Calculated properties

At the r²SCAN level, Ba31O31HBr (I4mm) shows a bulk elastic modulus of 66 GPa. According to r²SCAN, W3TiKSi8N16 (P-6m2) has a bulk elastic modulus of 100 GPa. At the r²SCAN level, V4Cu3Ag9O16 (P1) shows a bulk elastic modulus of 71 GPa. According to r²SCAN, Zr3Mg2CaN6 (R3m) has a bulk elastic modulus of 171 GPa.